interstitial O near the interface of SiO2 on 4H-SiC(11-20), 0.0 Å into the amorphous SiO2 from interface 1, bonded to 3 Si at charge +2, bonded to 2 Si at charge -2 | r²SCAN (remark: one site in one model; one charge is only metastable; the defect moves or rebonds away from this site; the same calculation in HSE06 missed its lab check) | defect level (0/-1) above EV of 4H-SiC: 2.78 eV